First-principles data

Compound; Space group; Case; Method; Mean atomic volume [Å³ per atom]
Sn5MgO6; P4mm; -0.8% biaxial strain in the (001) plane; DFT (LDA); 16.7
YReRu2Si2; Cmmm; -; PET-OMat-S (machine-learned potential); 16.4
HgPbTe₂; R3m; +1.2% biaxial strain in the (0001) plane; MACE-MPA-0+D3(BJ) (machine-learned potential); 36.8
GeSi₅; C2/m; -; DFT-PBE; 20.9